Computed values

We ran r2SCAN+rVV10 on PtAlTe$_4$ (C2/m) and found that its electronic density of states N(E$_F$) with SO coupling is 0.35 per eV per atom.